We ran r2SCAN on HSE06 geometries on the complex formed by In on a lattice site and S on a lattice site (In_Ge–S_Ge) in Ge (at the measured lattice, charge 0, spin 1/2, about C3v symmetry, nucleus: S with 3 Ge at 2.47 to 2.48 Å and 1 In at 2.65 Å, part of the defect, 2.47 Å from the atom with the most spin) (remark: the cell is far too small for this state; sensitive to the k-mesh; the isotropic part lacks core polarization) and found that its isotropic ³³S hyperfine constant is 245 MHz and its uniaxial hyperfine constant (A∥ − a)/2 of sulfur-33 is 4.26 MHz.
When O on C's site next to S on C's site in C (Fd-3m) (charge +1, spin 1/2, about Cs symmetry, nucleus: S with 3 C at 1.68 to 1.72 Å, part of the defect, 2.71 Å from the atom with the most spin) is calculated with r2SCAN on HSE06 geometries (remark: the isotropic part lacks core polarization), the isotropic ³³S hyperfine constant is 28.2 MHz and the uniaxial hyperfine constant (A∥ − a)/2 of sulfur-33 is 2.19 MHz.
When the complex formed by substitutional S on the O site and the O vacancy (S_O–V_O) in alpha-quartz SiO2 (charge +1, spin 1/2, about C1 symmetry, nucleus: S with 2 Si at 2.10 Å, part of the defect, 2.1 Å from the atom with the most spin) is calculated with r2SCAN on HSE06 geometries (remark: this charge is never the stable one; the isotropic part lacks core polarization), the isotropic ³³S hyperfine constant is 67.4 MHz and the uniaxial hyperfine constant (A∥ − a)/2 of sulfur-33 is 10.4 MHz.
When the complex formed by substitutional Be on the Al site and substitutional S on the N site (Be_Al–S_N) in AlN (charge +1, spin 1/2, about Cs symmetry, nucleus: S with 1 Be at 2.04 Å and 3 Al at 2.21 to 2.30 Å, part of the defect, 3.11 Å from the atom with the most spin) is calculated with r2SCAN on HSE06 geometries (remark: the isotropic part lacks core polarization), the isotropic ³³S hyperfine constant is 8.91 MHz and the uniaxial hyperfine constant (A∥ − a)/2 of sulfur-33 is 4.41 MHz.
We ran PBEsol on HSE06 geometries on the complex formed by S on a lattice site and an interstitial Ni atom (S_Si–Ni_i) in Si (charge +1, spin 1/2, about C1 symmetry, nucleus: S with 1 Ni at 2.22 Å and 3 Si at 2.29 to 2.49 Å, part of the defect, 2.22 Å from the atom with the most spin) (remark: the isotropic part lacks core polarization) and found that its isotropic ³³S hyperfine constant is 162 MHz and its uniaxial hyperfine constant (A∥ − a)/2 of sulfur-33 is 2.61 MHz.
We ran DD-PBE0 on HSE06 geometries on the complex formed by substitutional S on the O site and substitutional S on the O site (S_O–S_O) in monoclinic HfO2 (charge +1, spin 1/2, on the O site with 3 Hf at a mean 2.08 Å and the O site with 3 Hf at a mean 2.08 Å, about C1 symmetry, nucleus: S with 3 Hf at 2.42 to 2.60 Å, 1 S at 2.54 Å and 4 O at 2.60 to 2.78 Å, part of the defect and with the most spin) (remark: this charge is never the stable one; the isotropic part lacks core polarization) and found that its isotropic ³³S hyperfine constant is 22.0 MHz and its uniaxial hyperfine constant (A∥ − a)/2 of sulfur-33 is 53.6 MHz.